compound & symmetry & system & functional & remark & result \\
\hline
chalcopyrite CdSnAs2 & - & Gd at the Cd position (GdCd), sublattice concentration 1/8 & DFT (PBEsol) & doubtful & net spin moment of the cell 6.893 μB; largest spin moment on one atom 6.865 μB \\
Ga1 Pt2 Sc2 & - & film with its surfaces parallel to the (100) planes, ca. 8 Å thick, in the ordered crystal's own setting, outermost Ga sites occupied by Al & DFT (PBEsol) & - & density of states within about 0.2 eV of the Fermi level 0.756 states/eV per atom \\
W3P2N & P-62c & - & DFT (r2SCAN) & - & density of states within about 0.4 eV of the Fermi level 0.468 states/eV per atom \\
K2 O4 Zn3 & C2/c & - & DFT-LDA & - & calculated widest gap near the Fermi level 1.399 eV; calculated gap between filled and empty levels 1.399 eV \\
Co1 Fe1 Si1 & Pnma & Ir at the Co position (IrCo), doped with 25% iridium & DFT (PBEsol) & - & lattice constant a 4.878 Å; lattice constant b 3.737 Å; lattice constant c 7.166 Å; mean distance from the doped site to its 13 nearest neighbours 2.580 Å; change in volume per atom 3.907 % \\
In3Ga5P4As4 & Cm & - & hybrid DFT (HSE06) & - & calculated band gap 1.2 eV \\
B2 Ti1 & P-3m1 & - & DFT (PBEsol) & - & density of states within about 0.4 eV of the Fermi level 0.134 states/eV per atom \\
Al5 Ti1 & C2/m & (010) face, 12.8 Å thick film & DFT (r2SCAN) & - & mean distance to the nearest neighbour 2.716 Å; distance between the film's outermost nuclei 11.02 Å; shortest distance between two atoms 2.670 Å \\
AlVO4 & Cmcm & (110) surface, 9.1 Å film & r2SCAN-L & - & ionization potential 7.7 eV \\
Ag3 Cu1 & P4/nmm & (101) face, 8.4 Å thick film & mTASK & - & work function 3.6 eV \\
CdAlSbSe & R3m & Bi substituting for Sb, 1 in 16 & hybrid DFT (HSE06) & - & calculated widest gap near the Fermi level 1.196 eV; calculated gap between filled and empty levels 1.196 eV \\
orthorhombic KCN & Pmmn & - & r2SCAN+D4 & - & calculated widest gap near the Fermi level 5.660 eV; calculated gap between filled and empty levels 5.660 eV \\
Ag2 Au6 Zn3 & C2/m & - & optB88-vdW & doubtful: it includes the strain energy of another functional's geometry & formation energy -0.1 eV per atom \\
Cd2 S5 Zn3 & Cm & - & DFT (r2SCAN) & - & lattice constant a 13.12 Å; lattice constant b 3.923 Å; lattice constant c 9.674 Å \\
Ca1 Ga1 Si1 Zn2 & - & film with its surfaces parallel to the (100) planes, ca. 8 Å thick, in the ordered crystal's own setting, outermost Ca sites occupied by Sr & DFT (r2SCAN) & - & work function 3.7 eV \\
At6 Fr2 Th1 & Fm-3m & Se at the At position (SeAt), sublattice concentration 1/24 & PET-MAD-S 1.6 (machine-learned potential) & - & substitution energy 1.1 eV \\